DFT results

* PtGeS [Pca21]: DFT (PBEsol) mean width of the phonons, as a share of their frequency, at 300 K by the Boltzmann equation in PBEsol 0.2 %, lattice thermal conductivity in its worst direction at 300 K by the Boltzmann equation in PBEsol 23.73 W/(m K), ratio of the best direction's lattice thermal conductivity to the worst's at 300 K by the Boltzmann equation in PBEsol 1.22, lattice thermal conductivity in its best direction at 300 K by the Boltzmann equation in PBEsol 28.94 W/(m K), free path beyond which half of the heat is carried at 300 K by the Boltzmann equation in PBEsol 161.6 nm, mean lattice thermal conductivity with one isotope of each element at 300 K by the Boltzmann equation in PBEsol 27.74 W/(m K)
* PtLaSi [P63/mmc]: PBEsol with the coupling to phonons Sommerfeld coefficient γ 14.08 mJ/(mol K²)